DFT results

At the transition-state theory on rev-vdW-DF2 with r2SCAN+rVV10's prefactor level, a single Mn adatom on clean AlN(10-10) (remark: the same calculation in r2SCAN+rVV10 missed its lab check on barriers; the prefactor is assumed, and may be tenfold off) shows a Γ_hop per path in the second easiest direction at 25 °C of 4.2e-09 s⁻¹ and a Γ_hop per path in the second easiest direction at 100 °C of 6.3e-05 s⁻¹. At the transition-state theory on rev-vdW-DF2 with r2SCAN+rVV10's prefactor level, an adsorbed Ga monomer on clean NiSi(010) (Miller indices referred to the Pnma cell with shortest edge b) (remark: the same calculation in r2SCAN+rVV10 missed its lab check on barriers; probably depends on the cell's size; the thin slab distorts; the surface is metastable, as it has a lower form) shows a Γ_hop per path in the second easiest direction at 25 °C of 0.42 s⁻¹, a Γ_hop per path in the second easiest direction at 100 °C of 180 s⁻¹, a Γ_hop per path in the second easiest direction at 250 °C of 190000 s⁻¹ and a Γ_hop per path in the second easiest direction at 400 °C of 9e+06 s⁻¹. At the transition-state theory on r2SCAN+rVV10 level, a single Cl adatom on bare NiAl(110) (remark: this method missed its lab check on barriers; only a scale, as the barrier is under 3 kT) shows a Γ_hop per path in the second easiest direction at 250 °C of 2.2e+11 s⁻¹ and a Γ_hop per path in the second easiest direction at 400 °C of 4.2e+11 s⁻¹. At the transition-state theory on RPBE with PBEsol's prefactor level, a single nitrogen atom on the (211) face of tungsten (remark: the same calculation in r2SCAN+rVV10 missed its lab check on barriers) shows a Γ_hop per path in the second easiest direction at 25 °C of 3.5e-06 s⁻¹, a Γ_hop per path in the second easiest direction at 100 °C of 0.018 s⁻¹, a Γ_hop per path in the second easiest direction at 250 °C of 290 s⁻¹ and a Γ_hop per path in the second easiest direction at 400 °C of 65000 s⁻¹. At the transition-state theory on r2SCAN+rVV10 with PBEsol's prefactor level, a single cobalt atom on the (110) face of rhodium (remark: this method missed its lab check on barriers; the slab's magnetism may be an artefact) shows a Γ_hop per path in the second easiest direction at 25 °C of 2e-11 s⁻¹, a Γ_hop per path in the second easiest direction at 100 °C of 8.7e-07 s⁻¹, a Γ_hop per path in the second easiest direction at 250 °C of 0.16 s⁻¹ and a Γ_hop per path in the second easiest direction at 400 °C of 140 s⁻¹. According to transition-state theory on rev-vdW-DF2, a single Ag adatom on the clean (0001) surface of α-quartz SiO2, reconstructed into siloxane bridges (remark: the same calculation in r2SCAN+rVV10 missed its lab check on barriers; the search for paths was incomplete; the prefactor is assumed, and may be tenfold off; only a scale, as the barrier is under 3 kT) has a Γ_hop per path in the second easiest direction at 25 °C of 1.9e+12 s⁻¹, a Γ_hop per path in the second easiest direction at 100 °C of 3e+12 s⁻¹, a Γ_hop per path in the second easiest direction at 250 °C of 5.5e+12 s⁻¹ and a Γ_hop per path in the second easiest direction at 400 °C of 8.2e+12 s⁻¹. At the transition-state theory on HSE06//r2SCAN+rVV10 with r2SCAN+rVV10's prefactor level, an individual indium atom on otherwise adsorbate-free germanium (100) with rows of buckled dimers forming a p(2×2) structure (remark: the same calculation in r2SCAN+rVV10 missed its lab check on barriers; may depend on the cell and k-mesh) shows a Γ_hop per path in the second easiest direction at 25 °C of 1.6e+08 s⁻¹, a Γ_hop per path in the second easiest direction at 100 °C of 1.1e+09 s⁻¹, a Γ_hop per path in the second easiest direction at 250 °C of 9.8e+09 s⁻¹ and a Γ_hop per path in the second easiest direction at 400 °C of 3.3e+10 s⁻¹. According to transition-state theory on r2SCAN+rVV10, a single Re adatom on Cu(110) (remark: this method missed its lab check on barriers; the adatom is metastable, as it's lower once it enters or rearranges the surface; functionals disagree on its spin) has a Γ_hop per path in the second easiest direction at 25 °C of 3e-15 s⁻¹, a Γ_hop per path in the second easiest direction at 100 °C of 8.2e-10 s⁻¹, a Γ_hop per path in the second easiest direction at 250 °C of 0.0013 s⁻¹ and a Γ_hop per path in the second easiest direction at 400 °C of 3.5 s⁻¹.